Simulation summary

Compound  Symmetry  Case  Method  Remark  Result
amorphous InGaZnO4 (cooled at 270 K/ps)  -  Ga atom (bonded to 4 O; 2.58 Å from the defect) at interstitial H (charge +1; as a hydroxyl; nearest metals Ga at 2.4 Å, Zn at 2.6 Å, Ga at 2.6 Å, In at 2.7 Å and In at 2.7 Å)  r²SCAN  not checked against measurements; a learned potential made the glass; without the cell's charged background, about 0.2 eV higher per unit of positive charge; with the core hole its sign may differ  initial-state Ga 1s core-level shift (CLS) from the mean Ga binding energy in the defect-free film 0.35 eV; initial-state ΔBE(Ga 1s) vs. the same atom without the defect 0.05 eV
CHOH adsorbed on Ru(10-15)  -  -  r²SCAN+rVV10//rev-vdW-DF2  the same calculation in rev-vdW-DF2 missed its lab check  formation energy w.r.t. CH4(g) + H2O(g) + H2(g) 0.91 eV
amorphous Al2O3 with 7.2 OH per nm²  -  reaction OH* + pyrrole → NC4H4* + H2O, 1.11 nm² cell  HSE06-D3(BJ)//r²SCAN+rVV10  r2SCAN+rVV10 missed its lab check on barriers; one patch of a glass that a learned potential made; other bonds change too; the slab has a lower form  saddle-point energy relative to the isolated reactants -0.01 eV
trimethylsilylated α-cristobalite SiO2(101) with 2.4 OSiMe3 and 2.4 OH per nm²  -  etch step (*O)Si(CH3)3 + SF4(g) → (*O)SiF(CH3)2 + CH3(SF3)(g) (SF4 replacing CH3), cell area 1.63 nm²  transition-state theory on ωB97M-V//r²SCAN+rVV10 with a CCSD(T) cluster correction  r2SCAN+rVV10 missed its lab check on barriers; a lower path may exist  log10(rate/s⁻¹) per free site, from the gas at 1 Torr and 25 °C -36.0; log10(rate/s⁻¹) per free site, from the gas at 1 Torr and 250 °C -20.3; log10(rate/s⁻¹) per free site, from the gas at 1 Torr and 600 °C -11.8; log10 of the kinetic constant in s⁻¹ for the adsorbed molecule passing over the barrier at 25 °C -29.5; log10 of the kinetic constant in s⁻¹ for the adsorbed molecule passing over the barrier at 250 °C -11.8; log10 of the kinetic constant in s⁻¹ for the adsorbed molecule passing over the barrier at 600 °C -2.4
isolated neutral Cr–Ge atom pair  -  lowest-lying state found, classical elastic scattering, repulsive part of the interaction, vs. relative kinetic energy  scalar-relativistic PBE0  not checked against measurements  transport cross-section σtr at E = 100 eV 3.68 Å²; transport cross-section σtr at E = 300 eV 2.24 Å²; transport cross-section σtr at E = 1000 eV 1.13 Å²; transport cross-section σtr at E = 3000 eV 0.580 Å²
CH3CHCH2 on the (111) surface of rhodium  -  -  detailed balance with unit sticking on rev-vdW-DF2  this method missed its lab check on binding energies  log10 of the thermal desorption rate constant k_des in s⁻¹ at 200 °C 4.0; log10 of the thermal desorption rate constant k_des in s⁻¹ at 300 °C 6.2; log10 of the thermal desorption rate constant k_des in s⁻¹ at 400 °C 7.8
gallium arsenide (GaAs)  -  H_{i}-Si_{As}, charge 0, atom: Si with 1 H at 1.53 Å and 3 Ga at 2.38 Å, part of the defect  r²SCAN  -  net Bader charge on Si in the ground state 0.37 e
o-hafnia  Pca21, #29  H_{i}-V_{Hf}, charge -3, C1 symmetry, local vibrational mode: the highest of 2, mainly a stretch of O-H  PBEsol at r²SCAN's lattice  -  ω_harm 3575 1/cm
Si(110) with H termination away from the reaction site  -  reaction SiH3CH3(g) → SiH3* + CH3* (dissociative adsorption) at two bonded surface atoms (bare Si and bare Si), surface supercell of 1.25 nm²  HSE06-D3(BJ)//r²SCAN+rVV10  not checked against measurements  reactant adsorption energy (negative if bound) -0.62 eV; overall reaction energy, from the separated reactants to the product -2.46 eV
tetragonal (P42/nmc) HfO2 with In on 6.25% of the cation sites and compensating vacancies on 1.56% of the O sites  -  clamped to the polar phase's (111) plane at -2% biaxial strain, in its own lowest orientation, one quasi-random Hf30In2O63 cell  r²SCAN+rVV10  the tetragonal cell is distorted, and is tetragonal only on average  average QTAIM atomic charge of In 2.00 e; average QTAIM atomic charge of Hf 2.73 e; average QTAIM atomic charge of O -1.36 e
aluminum nitride (AlN)  -  point defect Sb_{N}, charge 0, atom: N with 5 Al at 1.93 to 2.40 Å, 4.8 Å from the defect  HSE06 ΔSCF on r²SCAN geometries  such values missed their lab check  N 1s core-electron binding energy shift (ΔCEBE) relative to the pristine lattice 0.44 eV
clean copper (111) surface  -  reaction HfCp(NMe2)3 → C11H22HfN3* + H* (by C-H scission; HfCp(NMe2)3 = (cyclopentadienyl)tris(dimethylamido)hafnium) at a full inhibitor layer of ethanol (bound by EtOH → C2H5O* + ½ H2; 4.7 per nm²), less one molecule per cell,, lateral cell area 1.48 nm², under 10 Pa of gas  transition-state theory on rev-vdW-DF2//r²SCAN+rVV10  not checked against measurements; the inhibitors move aside, over an unknown barrier; with estimated vibrations  lg(k/s⁻¹) for the reaction starting from the adsorbed state, 250 °C 1.6
amorphous In-Ga-Zn-O (In:Ga:Zn = 2:3:1)  -  O atom (bonded to 2 In and 1 Ga; 2.75 Å from the defect) at an O vacancy holding one H (charge +1; as H on metal; the missing O was bonded to 1 In and 2 Ga; nearest metals Ga at 1.8 Å, In at 2.2 Å, Ga at 2.9 Å, Ga at 3.4 Å and Ga at 3.6 Å)  HSE06 on r²SCAN geometries  such values missed their lab check; a learned potential made the glass; includes a lasting rearrangement of the glass  C_Q (e²qQ/h) of ¹⁷O 5.79 MHz
gaseous 1,3,5-C6H3F3  -  name: 1,3,5-trifluorobenzene  r²SCAN-D4//ωB97X-D3(BJ)  this method's mean absolute error is over its lab check's limit  vertical ionization energy 9.55 eV
clean molybdenum (110) surface  -  reaction HCOOH → O2CH* + H* (by O-H scission), lateral cell area 1.12 nm², under 10 Pa of gas  transition-state theory on optB88-vdW//r²SCAN+rVV10  r2SCAN+rVV10 missed its lab check on sticking probabilities; with estimated vibrations  log10 of the site-normalised net rate (s⁻¹) at 150 °C, parallel reactions not considered 4.6; log10 of the site-normalised net rate (s⁻¹) at 250 °C, parallel reactions not considered 4.5; log10 of the site-normalised net rate (s⁻¹) at 350 °C, parallel reactions not considered 4.5; log10 of the site-normalised net rate (s⁻¹) at 450 °C, parallel reactions not considered 4.5
rearranged bare β-Ga2O3(010) after HBr adsorption to a coverage of 10.2 nm⁻²  -  cell area 1.37 nm²  RPBE//r²SCAN+rVV10  a rebuilt layer, which a real surface needn't reach  vacuum-level shift ΔE_vac from the unmodified surface, with the slab-interior potential as reference 0.26 eV
amorphous In-Ga-Zn-O (In:Ga:Zn = 5:1:6)  -  In atom (bonded to 5 O at 2.09 to 2.48 Å), melt-quench model no. 4, without defects  HSE06 on r²SCAN geometries  such values missed their lab check, which had only other elements; a learned potential made the glass  nuclear quadrupole interaction constant C_Q(¹¹⁵In) 213 MHz
aqueous reaction with reactants HBr and InCl2(PH2)(H2O) and products PH3 and InBrCl2(H2O)  -  un-ionized molecules at 1 M in pure water, without explicit solvation  ωB97M-V/SMD//B3LYP-D4  checked against only a few measurements  Gibbs free energy of reaction at 25 °C -63.6 kJ/mol; electronic reaction energy -67.3 kJ/mol
amorphous In-Ga-Zn-O (In:Ga:Zn = 3:1:2)  -  O atom (neighbours Ga at 1.83 Å (which has 4 O), Ga at 2.02 Å (4 O), Zn at 2.12 Å (4 O), In at 2.14 Å (5 O); 1.69 Å from the defect) at an O vacancy (charge +2; the missing O was bonded to 1 In, 1 Ga and 2 Zn; nearest metals Ga at 1.9 Å, In at 2.4 Å, Zn at 2.4 Å, Zn at 2.9 Å and Zn at 3.0 Å), broadening width 1 eV, energies corrected to reproduce the experimental peak in ZnO  r²SCAN with a full core hole  not checked against measurements; a learned potential made the glass; includes a lasting rearrangement of the glass  σ_peak (O K-edge absorption, 1st of 3 peaks) 1.08 Mb; maximum cross-section σ_max of O K-edge absorption peak 2 of 3 0.84 Mb; O K-edge absorption cross section at the 3rd of 3 peaks 0.39 Mb
CsCl-type IrAl(110) with an ordered adlayer of one H atom per primitive surface cell  -  primitive surface cell  PBEsol + Boltzmann transport  the same calculation in r2SCAN missed its lab check on pure metals; the layer's order was imposed; the layer has no moiré or disorder to scatter from  diffuse scattering fraction 1 - p (0 for specular scattering) 0.257; resistivity increase due to surface scattering times film thickness, per surface, for thick films, averaged over the direction of current flow 10.50 μΩ cm nm; (ρ_film − ρ0)·t/2 for a thick film with two identical surfaces, j ∥ [001] 2.01 μΩ cm nm; (ρ_film − ρ0)·t/2 for a thick film with two identical surfaces, j ∥ [1-10] 19.29 μΩ cm nm
atomic N adsorbed on Ir(111) precovered with 13.6 F per nm²  -  1.03 nm² cell  rev-vdW-DF2  -  shortest N-Ir distance (adsorbate N, surface Ir) 1.88 Å
Si dangling bond (backed by two N and one O) with added Br near the interface of SiO2 on Si3N4  -  d_int = 0.7 Å (in a-Si3N4, from interface #2)  HISS  one site in one model; the site was built around H, so may be tight; a lower structure may be missing; not checked against measurements  passivation reaction energy referenced to Br2 molecules, with the Fermi level at mid-gap of amorphous Si3N4 (negative = exothermic) -2.15 eV; ΔE_pass for HBr → passivated defect + 1/2 H2, EF at midgap of a-Si3N4 (negative = exothermic) -1.59 eV
gas-phase reaction AsH3 + HF → AsH2F + H2  -  -  PBE0-D3(BJ)  -  enthalpy of reaction at 298 K 30.2 kJ/mol; molar reaction entropy Δ_rS_m at 298 K and 1 bar -9 J/(mol K)
gas-phase ligand exchange Ir(acac)(cod) + AlH3 → IrH(cod) + AlH2(acac)  -  acac: acetylacetonate, cod: 1,5-cyclooctadiene  ωB97X-D3(BJ)  -  Ir-H bond length in the first product (bond formed by the reaction) 1.64 Å; Ir–H Mayer bond order in the first product (new bond) 0.91; first product's Hirshfeld charge on iridium 0.16 e; newly formed Al–O bond distance in product 2 1.84 Å; Al-O Mayer BO (bond formed, product 2) 1.38; Al Hirshfeld charge (product 2) 0.41 e